Compound  System  Functional  Remark  Fermi-referenced Cu 2p3/2 XPS binding energy calibrated to a single measured peak [eV]  Cu 2p3/2 relative binding energy (substrate line set to zero) [eV]  Initial-state Cu 2p3/2 chemical shift referenced to the substrate signal [eV]  Cu 2p3/2 XPS shift due to final-state effects, measured from the substrate's own peak [eV]
bare Cu(111)  surface Cu atom (bonded to 9 Cu, and to Si of the adsorbate; level with the adsorbate-free surface's top heavy atom; Cu-Cu 2.50 to 2.54 Å, Cu-adsorbate Si 2.78 Å) beside intact adsorbed SiCl2, coverage 1.14 per nm²  r2SCAN ΔSCF on r2SCAN+rVV10 geometries  its lab check passed, but had no case like this; at best metastable, as a reacted form is lower  932.59  -0.22  -0.36  0.14